Computed values

In-Zn-O in the amorphous phase (In:Zn at. ratio 1:5), O atom (bonded to 2 In and 2 Zn; 3.66 Å from the defect) at interstitial H (charge -1; as a hydroxyl; nearest metals Zn at 2.5 Å, Zn at 2.5 Å, Zn at 2.5 Å, Zn at 2.6 Å and Zn at 3.1 Å); LAK on r²SCAN geometries (remark: such values missed their lab check; a learned potential made the glass; it may ionize in a larger cell; metals trap two of the electrons, and in HSE06 such forms are almost never as stable as charge +1); electric quadrupole coupling constant C_Q of the O-17 nucleus 2.50 MHz
Ga-Zn-O in the amorphous phase (Ga:Zn at. ratio 1:1), O atom (neighbours Ga at 1.87 Å (which has 4 O), Ga at 1.93 Å (4 O), Zn at 1.97 Å (3 O), Ga at 2.19 Å (5 O); 3.08 Å from the defect) at interstitial H (charge -1; as H on metal; nearest metals Zn at 1.6 Å, Zn at 2.2 Å, Zn at 2.4 Å, Zn at 2.8 Å and Ga at 2.8 Å); LAK on r²SCAN geometries (remark: such values missed their lab check; a learned potential made the glass; usually not the lowest form at this charge; includes a lasting rearrangement of the glass); electric quadrupole coupling constant C_Q of the O-17 nucleus 2.58 MHz; asymmetry parameter of the nuclear quadrupole interaction 0.68
amorphous In-Ga oxide (In:Ga = 1:1), O atom (bonded to 2 In and 1 Ga; 3.34 Å from the defect) (the lower in coupling of 2 such) at an O vacancy with one H 3.4 Å away (charge -1; as H on metal; the missing O was bonded to 3 In and 1 Ga; the metals nearest to the vacant site are In at 1.5 Å, In at 2.0 Å, Ga at 2.2 Å, In at 3.3 Å and Ga at 3.6 Å); r²SCAN (remark: such values missed their lab check; a learned potential made the glass; metals trap two of the electrons, and in HSE06 such forms are almost never as stable as charge +1); electric quadrupole coupling constant C_Q of the O-17 nucleus -4.45 MHz; asymmetry parameter of the nuclear quadrupole interaction 0.61
amorphous form of InGaZnO4, O atom (bonded to 2 In, 1 Ga and 1 Zn; 3.20 Å from the defect) at an O vacancy holding one H (charge -1; as H on metal; the missing O was bonded to 1 Ga and 3 Zn; nearest metals Zn at 1.6 Å, Zn at 1.8 Å, Ga at 1.9 Å, Zn at 2.0 Å and In at 3.4 Å); r²SCAN (remark: such values missed their lab check; a learned potential made the glass; metals trap two of the electrons, and in HSE06 such forms are almost never as stable as charge +1); electric quadrupole coupling constant C_Q of the O-17 nucleus -2.88 MHz; asymmetry parameter of the nuclear quadrupole interaction 0.45
amorphous In-Ga oxide (In:Ga = 3:1), O atom (bonded to 2 In and 1 Ga; 2.84 Å from the defect) at an O vacancy (charge +2; the missing O was bonded to 2 In and 1 Ga; nearest metals In at 2.3 Å, Ga at 2.3 Å, In at 2.4 Å, Ga at 3.2 Å and In at 3.4 Å); LAK on r²SCAN geometries (remark: such values missed their lab check; a learned potential made the glass; includes a lasting rearrangement of the glass); electric quadrupole coupling constant C_Q of the O-17 nucleus 5.70 MHz
In-Ga-O in the amorphous phase (In:Ga at. ratio 2:1), O atom (bonded to 3 In and 1 Ga; 3.87 Å from the defect) at an O vacancy (charge +2; the missing O was bonded to 2 In and 1 Ga; nearest metals Ga at 2.0 Å, In at 2.0 Å, In at 2.5 Å, In at 3.4 Å and In at 3.4 Å); LAK on r²SCAN geometries (remark: such values missed their lab check; a learned potential made the glass); electric quadrupole coupling constant C_Q of the O-17 nucleus -3.11 MHz
amorphous phase of In-Ga-Zn-O with 1:4:1 cation stoichiometry, O atom (bonded to 1 In, 1 Ga and 2 Zn at 1.96 to 2.17 Å), quenched, defect-free, sample ID 7; HSE06 on r²SCAN geometries (remark: such values missed their lab check; a learned potential made the glass); electric quadrupole coupling constant C_Q of the O-17 nucleus 2.36 MHz
amorphous phase of In-Ga-Zn-O with 3:1:1 cation stoichiometry, O atom (bonded to 3 In at 2.02 to 2.08 Å), quenched, defect-free, sample ID 5; r²SCAN (remark: such values missed their lab check; a learned potential made the glass); electric quadrupole coupling constant C_Q of the O-17 nucleus 4.93 MHz; asymmetry parameter of the nuclear quadrupole interaction 0.52
amorphous In-Ga-Zn oxide (In:Ga:Zn = 2:1:3), O atom (bonded to 2 In and 2 Zn; 3.78 Å from the defect) at an O vacancy holding one H (charge +1; as H on metal; the missing O was bonded to 2 In and 2 Zn; nearest metals Zn at 1.8 Å, In at 2.0 Å, In at 2.5 Å, Zn at 2.7 Å and In at 3.5 Å); LAK on r²SCAN geometries (remark: such values missed their lab check; a learned potential made the glass); electric quadrupole coupling constant C_Q of the O-17 nucleus 2.40 MHz
amorphous Ga-Zn oxide (Ga:Zn = 2:1), O atom (bonded to 2 Ga and 1 Zn; 3.58 Å from the defect) at an O vacancy (charge +2; the missing O was bonded to 2 Ga and 1 Zn; nearest metals Ga at 1.8 Å, Zn at 2.3 Å, Ga at 2.4 Å, Ga at 3.1 Å and Ga at 3.1 Å); r²SCAN (remark: such values missed their lab check; a learned potential made the glass); electric quadrupole coupling constant C_Q of the O-17 nucleus 5.66 MHz; asymmetry parameter of the nuclear quadrupole interaction 0.11
amorphous phase of In-Ga-Zn-O with 1:3:6 cation stoichiometry, O atom (bonded to 1 Ga and 2 Zn; 3.26 Å from the defect) at an O vacancy holding two H (charge 0; as two H on metals; the missing O was bonded to 4 Zn; nearest metals Zn at 1.8 Å, Zn at 2.1 Å, Zn at 2.4 Å, Zn at 2.8 Å and Ga at 3.4 Å); LAK on r²SCAN geometries (remark: such values missed their lab check; a learned potential made the glass); electric quadrupole coupling constant C_Q of the O-17 nucleus 4.71 MHz
amorphous phase of In-Ga-Zn-O with 2:3:1 cation stoichiometry, O atom (neighbours Zn at 1.96 Å (which has 4 O), In at 2.06 Å (5 O), In at 2.10 Å (5 O); 2.63 Å from the defect) at an O vacancy (charge 0; the missing O was bonded to 2 Ga and 1 Zn; nearest metals Ga at 1.5 Å, Zn at 1.8 Å, In at 2.5 Å, Ga at 3.0 Å and Zn at 3.2 Å); HSE06 on r²SCAN geometries (remark: such values missed their lab check; a learned potential made the glass); electric quadrupole coupling constant C_Q of the O-17 nucleus 4.65 MHz; asymmetry parameter of the nuclear quadrupole interaction 0.75
amorphous phase of In-Ga-Zn-O with 1:2:1 cation stoichiometry, O atom (neighbours Zn at 1.93 Å (which has 4 O), Ga at 1.96 Å (4 O), In at 2.14 Å (5 O), In at 2.58 Å (6 O); 2.04 Å from the defect) at an O vacancy with one H 3.9 Å away (charge -1; as H on metal; the missing O was bonded to 1 In, 2 Ga and 1 Zn; the metals nearest to the vacant site are Ga at 1.8 Å, In at 2.0 Å, In at 2.2 Å, Zn at 2.5 Å and In at 3.2 Å); r²SCAN (remark: such values missed their lab check; a learned potential made the glass; the structure isn't a minimum in HSE06; metals trap two of the electrons, and in HSE06 such forms are almost never as stable as charge +1); electric quadrupole coupling constant C_Q of the O-17 nucleus 3.63 MHz; asymmetry parameter of the nuclear quadrupole interaction 0.62
In-Zn-O in the amorphous phase (In:Zn at. ratio 1:1), O atom (bonded to 1 In and 3 Zn at 1.91 to 2.19 Å), quenched, defect-free, sample ID 7; r²SCAN (remark: such values missed their lab check; a learned potential made the glass); electric quadrupole coupling constant C_Q of the O-17 nucleus -2.66 MHz; asymmetry parameter of the nuclear quadrupole interaction 0.68
Ga-Zn-O in the amorphous phase (Ga:Zn at. ratio 5:1), O atom (bonded to 3 Ga; 2.61 Å from the defect) at an O vacancy (charge +2; the missing O was bonded to 2 Ga and 1 Zn; nearest metals Ga at 2.1 Å, Ga at 2.5 Å, Zn at 2.6 Å, Ga at 2.9 Å and Ga at 3.3 Å); LAK on r²SCAN geometries (remark: such values missed their lab check; a learned potential made the glass; includes a lasting rearrangement of the glass); electric quadrupole coupling constant C_Q of the O-17 nucleus -4.30 MHz
amorphous phase of In-Ga-Zn-O with 4:1:1 cation stoichiometry, O atom (bonded to 2 In and 1 Zn; 3.14 Å from the defect) at an O vacancy holding two H (charge 0; as two H on metals; the missing O was bonded to 3 In and 1 Zn; nearest metals In at 2.2 Å, Zn at 2.2 Å, In at 2.3 Å, In at 2.5 Å and Ga at 3.2 Å); HSE06 on r²SCAN geometries (remark: such values missed their lab check; a learned potential made the glass); electric quadrupole coupling constant C_Q of the O-17 nucleus 5.70 MHz
amorphous In-Ga oxide (In:Ga = 1:2), O atom (bonded to 1 In and 2 Ga at 1.84 to 2.11 Å) (the lower in coupling of 2 such), defect-free, quenched sample 7; HSE06 on r²SCAN geometries (remark: such values missed their lab check; a learned potential made the glass); electric quadrupole coupling constant C_Q of the O-17 nucleus 4.18 MHz
In-Ga-O in the amorphous phase (In:Ga at. ratio 1:5), O atom (bonded to 1 In and 2 Ga; 3.51 Å from the defect) at interstitial H (charge -1; as a hydroxyl; nearest metals Ga at 2.2 Å, Ga at 2.4 Å, In at 2.7 Å, In at 3.0 Å and Ga at 3.2 Å); LAK on r²SCAN geometries (remark: such values missed their lab check; a learned potential made the glass; metals trap two of the electrons, and in HSE06 such forms are almost never as stable as charge +1; includes a lasting rearrangement of the glass); electric quadrupole coupling constant C_Q of the O-17 nucleus 3.19 MHz
amorphous phase of In-Ga-Zn-O with 10:1:1 cation stoichiometry, O atom (bonded to 3 In and 1 Zn; 2.87 Å from the defect) at an O vacancy (charge +2; the missing O was bonded to 2 In and 1 Ga; nearest metals Ga at 2.1 Å, In at 2.4 Å, In at 2.4 Å, Zn at 2.9 Å and In at 3.5 Å); r²SCAN (remark: such values missed their lab check; a learned potential made the glass); electric quadrupole coupling constant C_Q of the O-17 nucleus 1.22 MHz; asymmetry parameter of the nuclear quadrupole interaction 0.56
amorphous form of Ga2O3, O atom (bonded to 3 Ga at 1.86 to 1.90 Å) (the highest in coupling of 4 such), quenched, defect-free, sample ID 7; HSE06 on r²SCAN geometries (remark: such values missed their lab check; a learned potential made the glass); electric quadrupole coupling constant C_Q of the O-17 nucleus 6.95 MHz
amorphous phase of In-Ga-Zn-O with 5:1:3 cation stoichiometry, O atom (bonded to 3 In and 1 Zn; 3.70 Å from the defect) at an O vacancy holding one H (charge -1; as H on metal; the missing O was bonded to 4 In; nearest metals In at 1.8 Å, In at 1.9 Å, In at 2.1 Å, In at 2.8 Å and Ga at 3.7 Å); HSE06 on r²SCAN geometries (remark: such values missed their lab check; a learned potential made the glass; it may ionize in a larger cell; metals trap two of the electrons, and in HSE06 such forms are almost never as stable as charge +1); electric quadrupole coupling constant C_Q of the O-17 nucleus -1.04 MHz
amorphous phase of In-Ga-Zn-O with 1:1:4 cation stoichiometry, O atom (bonded to 1 Ga and 2 Zn; 2.37 Å from the defect) at interstitial H (charge +1; as a hydroxyl; nearest metals Zn at 2.3 Å, Ga at 2.4 Å, Zn at 2.5 Å, Ga at 2.6 Å and Zn at 3.1 Å); HSE06 on r²SCAN geometries (remark: such values missed their lab check; a learned potential made the glass; includes a lasting rearrangement of the glass; the sign means little, as η is near 1); electric quadrupole coupling constant C_Q of the O-17 nucleus -4.29 MHz
Ga-Zn-O in the amorphous phase (Ga:Zn at. ratio 1:5), O atom (bonded to 4 Zn; 3.58 Å from the defect) at interstitial H (charge -1; as a hydroxyl; nearest metals Zn at 2.4 Å, Zn at 2.5 Å, Zn at 2.5 Å, Zn at 2.8 Å and Zn at 3.1 Å); r²SCAN (remark: such values missed their lab check; a learned potential made the glass; it may ionize in a larger cell; metals trap two of the electrons, and in HSE06 such forms are almost never as stable as charge +1); electric quadrupole coupling constant C_Q of the O-17 nucleus 2.15 MHz; asymmetry parameter of the nuclear quadrupole interaction 0.75
amorphous phase of In-Ga-Zn-O with 4:2:3 cation stoichiometry, O atom (bonded to 2 In and 2 Ga; 2.76 Å from the defect) at an O vacancy with one H 2.8 Å away (charge -1; as H on metal; the missing O was bonded to 3 In; the metals nearest to the vacant site are In at 1.9 Å, In at 2.0 Å, In at 2.5 Å, In at 3.1 Å and In at 3.2 Å); HSE06 on r²SCAN geometries (remark: such values missed their lab check; a learned potential made the glass; metals trap two of the electrons, and in HSE06 such forms are almost never as stable as charge +1); electric quadrupole coupling constant C_Q of the O-17 nucleus -2.46 MHz